Simulation summary

* Ca3LaY3Te8 [R-3m], neutral Ca vacancy, 30-atom cell, from the pure elements: DFT-LDA defect formation energy 2.22 eV